| formula | symmetry | case | method | remark | relaxed ΔW<sub>sep</sub> per Te atom (bulk-to-surface E<sub>seg</sub>, negative if embrittling) [eV] | relative change in relaxed work of separation with respect to the pure crystal [%] |
|---|---|---|---|---|---|---|
| cubic Al | Fm-3m, No. 225 | cleavage fracture on a (111) plane decorated with Te_Al substitutional defects, 3.63 Te per nm² or 1 per 4 primitive cells of the plane, neutral cell, cut between atomic planes 2.30 Å apart | r2SCAN | this method missed its lab check; the guests' form in the crystal is probably only metastable | -2.62 | -80.5 |